{"compound": "CoAsO4", "space_group": "C2/m", "method": "rVV10+U", "calculated lowest direct bandgap [eV]": 2.665}
{"compound": "Cd4HgS4Te", "space_group": "Imm2", "method": "PBEsol", "calculated lowest direct bandgap [eV]": 0.212}
{"compound": "SrCa2O3(10-10) surface", "space_group": "P-3m1", "system": "12.0 Å slab", "method": "HSE06", "calculated lowest direct bandgap [eV]": 1.610}
{"compound": "AuGaSe2(010) surface", "space_group": "Pna21", "system": "8.5 Å slab", "method": "HSE06", "calculated lowest direct bandgap [eV]": 2.688}
{"compound": "Ga5N2PAs2(11-20) surface", "space_group": "R3m", "system": "5.5 Å slab", "method": "HSE06", "remark": "doubtful: the cell's symmetry or starting geometry may have kept it from a lower structure", "calculated lowest direct bandgap [eV]": 1.256}
{"compound": "LiAuS2(100) surface", "space_group": "C2/m", "system": "13.4 Å slab", "method": "SCAN", "calculated lowest direct bandgap [eV]": 1.401}
{"compound": "chalcopyrite Ga0.5Al0.5As(110) surface", "space_group": "I-42d", "system": "18.0 Å slab", "method": "HISS+SOC", "calculated lowest direct bandgap [eV]": 2.283}
{"compound": "RbNbAsO5Cl(100) surface", "space_group": "P4/nmm", "system": "6.7 Å slab", "method": "HSE03", "calculated lowest direct bandgap [eV]": 4.903}
{"compound": "molybdenum(VI) dichloride dioxide (MoO2Cl2)", "space_group": "Cc", "system": "sheet, layer number N = 1", "method": "HSE06", "calculated lowest direct bandgap [eV]": 3.382}
{"compound": "ScGeTaO6", "space_group": "P42nm", "system": "(100) surface, 4.6 Å film", "method": "HSEsol", "calculated lowest direct bandgap [eV]": 5.356}
{"compound": "MgAuP(11-20) surface", "space_group": "P3m1", "system": "8.2 Å slab", "method": "HSE06", "calculated lowest direct bandgap [eV]": 1.002}
{"compound": "RaCa2As2(11-20) surface", "space_group": "P-3m1", "system": "12.2 Å slab", "method": "PBEsol", "calculated lowest direct bandgap [eV]": 0.980}